Computed values

crystal  space group  expt.  method  remark  heat of formation [eV per atom]
PtPdAgIn  No. 47  -  RPA@r2SCAN  -  -0.41
VZr2TiN4  No. 65  -  MACE-MPA-0 (machine-learned potential)  -  -1.48
TaNbNi  No. 46  -  SevenNet-0 (machine-learned potential)  -  -0.24
Hf3S2SeTe3  R3  -  r2SCAN+rVV10  doubtful: it includes the strain energy of another functional's geometry  -1.36
3R beta-CuCNS  -  -  GGA-PBEsol  -  0.14
Hf2ZrTeS4Se  No. 8  -  HSE06+D3(BJ)  -  -1.66
InBPSb  No. 25  -  r²SCAN  -  0.02
Mo4InGeC2  P-6m2  -  optPBE-vdW  -  -0.06
ordered InP0.6As0.4  No. 5  -  DFT-LDA  -  -0.21
AgAlGeS4  I-4  -  SOGGA  -  -0.55
ordered Mg0.2Zn0.6Cd0.2Te  No. 1  -  DFT-LDA  doubtful: it includes the strain energy of another functional's geometry  -0.48
ordered CaZn1.5Cd0.5Se2Te  No. 1  -  r²SCAN  -  -1.10
CaZn3Al  No. 107  -  PET-OMat-S (machine-learned potential)  -  -0.23
TaWTi2Si4  No. 25  -  MS-PBEl  doubtful: it includes the strain energy of another functional's geometry  -0.28
downeyite (SeO2)  -  formation enthalpy = -225.4 kJ/mol (298 K)  SCAN+rVV10  -  -0.83
ordered Sr0.5Ca0.5AuP  No. 44  -  r2SCAN+SOC  -  -1.04